| formula | space group | method | result |
|---|---|---|---|
| NiTaO4 | I41md | r2SCAN+U | magnetic moment per atom 0.2 μB/atom |
| YNi3Ga2 | P6/mmm | DFT (r2SCAN) | mean atomic volume 15 Å³ per atom |
| Mo2NiIr | Pmm2 | DFT (r2SCAN) | formation enthalpy -0.2 eV per atom |
| BaMgGa3 | Cmcm | DFT (r2SCAN) | optical reflectivity R at 450 nm 54 %; optical reflectivity R at 550 nm 48 %; optical reflectivity R at 633 nm 50 %; optical reflectivity R at 650 nm 50 % |